Computed values

Crystal	Space group	System	Method	Remark	Energy of oxygen adsorption with the revised Perdew–Burke–Ernzerhof (RPBE) functional [eV]
SrZr2N3	Pnma	(101) surface	RPBE	relaxed again into space group Cmcm, with a volume 19% larger than its try's	-1.547